C$_{18}$H$_{4}$I$_{4}$N$_{4}$S$_{4}$ [P$\bar{1}$, No. 2] was studied in r2SCAN+D3(BJ), where its hole effective mass (harmonic mean over directions) equals 4.039 m_e. Within rVV10, C$_{18}$H$_{16}$N$_{2}$O$_{4}$ [P$\bar{1}$, No. 2] (biaxially strained by -3% in the (100) plane, cell otherwise fixed) (remark: doubtful) is found to have a hole effective mass (harmonic mean over directions) of 5.511 m_e. Within DFT-PBEsol, NaBaOH [P4/nmm, No. 129] (remark: doubtful) is found to have a hole effective mass (harmonic mean over directions) of 1.367 m_e. ordered Hf$_{0.5}$Zr$_{0.25}$Ti$_{0.25}$O$_{2}$ [C2/m, No. 12] ((001) in-plane biaxial strain of +0.5%) was studied in GAM, where its hole effective mass (harmonic mean over directions) equals 2.321 m_e. Ba$_{4}$Bi$_{2}$S [I4/mmm, No. 139] (at 4.5 GPa) was studied in SG4 (remark: doubtful: the gap is so narrow that the bands may be inverted), where its hole effective mass (harmonic mean over directions) equals 0.394 m_e. Within rev-vdW-DF2, N [P4$_{2}$/mnm, No. 136] (remark: doubtful) is found to have a hole effective mass (harmonic mean over directions) of 5.039 m_e. LiS [P6$_{3}$/mmc, No. 194] ((0001) in-plane biaxial strain of +4.5%) was studied in DFT (r2SCAN), where its hole effective mass (harmonic mean over directions) equals 0.909 m_e, its ΔE vs. the undeformed cell equals 20.18 meV/atom and its average in-plane normal stress (+ tensile, − compressive) equals 4.064 GPa. CHBr$_{3}$ [P6$_{3}$, No. 173] (at 8 GPa) was studied in r2SCAN+D3(BJ) (remark: doubtful), where its hole effective mass (harmonic mean over directions) equals 0.786 m_e.